Simulation summary

Mn6RuRh (space group P4/mmm), (421) surface | r2SCAN | surface energy: 2.13 J/m2
In₅MgO₈ (space group F4̄3m), (111) surface | r2SCAN | surface energy: 0.76 J/m2